Calculated properties

| Compound | Symmetry | System | Method | Result | observed |
|---|---|---|---|---|---|
| rhombohedral AgAsIIn | No. 160 | -4.5% biaxial strain in the (11-20) plane | SevenNet-l3i5 (machine-learned potential) | atomic volume 31.2 A^3/atom | - |
| tetragonal ordered Rb1.5K1.5AgO | No. 99 | - | MACE-MPA-0 (machine-learned potential) | atomic volume 32.9 A^3/atom | - |
| Mg2SnSiN4 | Pc | - | HSE06@PBE | computed energy band gap 3.38 eV | - |
| beta-brass (CuZn) | No. 221 | - | PET-OMAD-S (machine-learned potential) | bulk elastic modulus 123 GPa | bulk modulus = 116.1 GPa (298 K, adiabatic, from single-crystal elastic constants, ultrasonic) |